Simulation summary

Calculations on an F atom (bonded to Ta, and to Hf of the surface; F-Ta 2.05 Å, F-surface Hf 2.13 Å) of intact adsorbed TaF5 on hydroxylated monoclinic HfO2(-111), with 2.3 terminal OH and 2.3 bridging OH per nm² (coverage 0.76 per nm²) with r²SCAN ΔSCF on r²SCAN+rVV10 geometries (remark: its lab check passed, but had no case like this; partly dissociated, with a bond stretched by over 18%; a bond of the surface opens) yield a F 1s core ionization energy (relative to the vacuum level of the surface with no adsorbate, calibrated using one experimental peak) of 690.80 eV.